KTb2CuS4 [Cmcm] | GW (G0W0 from r2SCAN) (remark: 4f levels left out) | computed lowest direct bandgap 2.39 eV
BaCuScTe2S [Cmcm, no. 63] | GW (G0W0 from r2SCAN) | computed lowest direct bandgap 1.72 eV | computed fundamental gap including spin–orbit effects 1.21 eV | computed minimum vertical band gap in the presence of SOC 1.66 eV
technetium(III) bromide [P63/mcm, no. 193] | hybrid DFT (HSE06) | computed lowest direct bandgap 1.55 eV
Hf2Ni2InBi [I-42d, no. 122] | GW (G0W0 from r2SCAN) | computed lowest direct bandgap 0.50 eV | computed fundamental gap including spin–orbit effects 0.45 eV | computed minimum vertical band gap in the presence of SOC 0.45 eV
BaPbZn2F8 [I-4] | hybrid DFT (HSE06) | computed lowest direct bandgap 6.55 eV
La3BiO6 [R-3, no. 148] | GW (G0W0 from r2SCAN) | computed lowest direct bandgap 4.40 eV | computed fundamental gap including spin–orbit effects 4.00 eV | computed minimum vertical band gap in the presence of SOC 4.05 eV
Ag2CdGeTe3Se [Cm, no. 8] | GW (G0W0 from HSE06) | computed lowest direct bandgap 0.90 eV | computed fundamental gap including spin–orbit effects 0.74 eV | computed minimum vertical band gap in the presence of SOC 0.80 eV
famatinite-type Cu3SbSe4, structure from HSE06 relaxation | G0W0 from HSE06 | computed lowest direct bandgap 0.36 eV [experimental value: band gap = 0.3 eV (stannite type, 298 K)]
stannite Cu2CdSnTe4 | GW (G0W0 from HSE06) | computed lowest direct bandgap 0.89 eV